r2SCAN+rVV10 predicts that RbCdAs (P4/nmm) has a reaction energy for release of solid Cd of 0.47 eV per Cd atom.
DFT (r2SCAN) predicts that SnAgCoGe<sub>2</sub> (I4/mmm, No. 139) has a calculated band-gap energy of 0.0 eV.
DFT (r2SCAN) gives MnCa<sub>7</sub>O<sub>8</sub> (R-3m, No. 166) a crystal density of 3.60 g/cm3.
DFT (r2SCAN) gives Ga<sub>2</sub>Fe<sub>3</sub>Ge (P6/mmm, No. 191) a bulk elastic modulus of 117 GPa.
r2SCAN+rVV10 gives HfBiYO<sub>5</sub> (P2<sub>1</sub>2<sub>1</sub>2<sub>1</sub>, No. 19) a crystal density of 8.20 g/cm3, an energy above the convex hull of competing phases of 12 meV atom⁻¹ and an E<sub>coh</sub> per atom of 6.59 eV atom⁻¹.
DFT (r2SCAN) gives FeY (Cmcm, No. 63) a volume per atom of 22 Å^3/atom.
DFT (r2SCAN) gives AlPtNi (Pnma, No. 62) a crystal density of 11.91 g/cm3, an energy above the convex hull of competing phases of 43 meV atom⁻¹, an E<sub>coh</sub> per atom of 5.36 eV atom⁻¹ and a Fermi-level density of states of 0.45 per eV per atom.
DFT (r2SCAN) gives InNbO4 (Pnc2) a net magnetization of 0.0 Bohr magnetons per atom.
r2SCAN+rVV10 predicts that AgGeSb<sub>2</sub> (I-42d, No. 122) has a volume per atom of 29 Å^3/atom.
DFT-PBEsol gives IrCo<sub>7</sub>Mg<sub>4</sub>Y<sub>4</sub> (Cmm2, No. 35) a crystal density of 6.13 g/cm3, an energy above the convex hull of competing phases of 83 meV atom⁻¹ and a Fermi-level density of states of 1.05 per eV per atom.
DFT (r2SCAN) predicts that PtPd<sub>6</sub>CoSi<sub>4</sub> (P-62m, No. 189) (remark: the magnetic order is undecided) has a net magnetization of 0.0 Bohr magnetons per atom.
DFT (r2SCAN) predicts that MnMgCaP<sub>2</sub> (P3m1, No. 156) has an E<sub>f</sub> of -1.0 eV atom⁻¹.